Computed values

- IrO2 (iridium oxide) (space group P4_2/mnm), Zn impurity, chemical potentials bounded by the elemental phases or spontaneous vacancy formation, competing compounds not considered: RPBE on r2SCAN geometries (remark: the same calculation in r2SCAN missed its lab check; this route is in doubt) equilibrium activation energy of diffusion by Ir vacancies, from its most stable site (Ir-rich) 5.88 eV, equilibrium activation energy of diffusion by Ir vacancies, from its most stable site (O-rich) 4.05 eV